DFT results

With r2SCAN+rVV10, we obtain for polar orthorhombic (Pca21) ZrO₂ with Nd on 6.25% of the cation sites and compensating vacancies on 1.56% of the O sites ((001) film, -2% biaxial strain, Zr₃₀Nd₂O₆₃ SQS cell, single domain, axis 1 = long axis, axis 3 ∥ P (fluorite reference)) (remark: not checked against measurements) a stiffness tensor element c44 of 83 GPa, a stiffness tensor element c55 of 85 GPa and a stiffness tensor element c66 of 125 GPa.